Calculated properties

Cu₂ZrP₂ in #164
functional: PET-OMAD-S (machine-learned potential)
formation energy: -0.7 eV/atom

SnWO5 in Pmn21
functional: PBE
remark: doubtful: it includes the strain energy of another functional's geometry
formation energy: -1.8 eV/atom

B2 CoAl, P = 10 GPa
functional: BLYP
density of states within about 0.2 eV of the Fermi level: 0.425 states/eV per atom

MgCd2Zn3Se6 in P31m, +1.2% uniaxial strain along [1-100]
functional: LDA
mean electron effective mass: 0.09 m_e